According to hybrid DFT (HSE06), La replacing Hf in the TiN(001)/m-HfO2(010)/TiN(001) MIM stack (monoclinic HfO2 region, 10.6 Å away from the last atomic plane of the electrode at interface 1, bonded to 7×O, 9.4×10¹³ cm⁻²) (remark: one site in one model) has a charge state at the electrode's Fermi level of -1 e, a number of Bader electrons that the electrode gains from the defect of -0.46, a length of the La atom's shortest bond, to O of 2.21 Å and a Bader charge of the La atom of 2.18 e.